| Formula | Symmetry | Theory | Bulk modulus [GPa] |
|---|---|---|---|
| orthorhombic Ti2PtAl3 | Cmmm | r²SCAN | 144 |
| tetragonal Ba2Al7Ge | P-4m2 | r²SCAN | 54 |
| rhombohedral Ta3C2 | R-3m | r²SCAN | 292 |
| rhombohedral LaRhSi2 | R-3m | r²SCAN | 123 |